First-principles data

With harmonic transition-state theory on RPBE//rev-vdW-DF2, we obtain for Ru(chd)(CO)3* → Ru(cyclo[CH2CHCHCHCHCH])(CO)3* + H* on Ru(10-15) with 5.9 CO nm⁻² preadsorbed (1.69 nm² cell, chd: 1,3-cyclohexadiene) (remark: the barrier may be far too high, as the path may not begin at the reactant's lowest pose; any barrier to entering the layer is left out) a log10(reaction probability per collision from the gas) at 300 °C, site blocking by the layer ignored of -21.3.

Calculations on bond cleavage in HCHO* to yield HCO* and H* on Mo(110) with an acetylacetonate adlayer of 2.3 ligands nm⁻² (1.75 nm² cell, acac: acetylacetonate) with harmonic transition-state theory on r2SCAN+rVV10//rev-vdW-DF2 (remark: the same calculation in rev-vdW-DF2 missed its lab check on clean surfaces' barriers; the layer has a lower arrangement that the search missed; any barrier to entering the layer is left out) yield a log10(reaction probability per collision from the gas) at 300 °C, site blocking by the layer ignored of 0.0.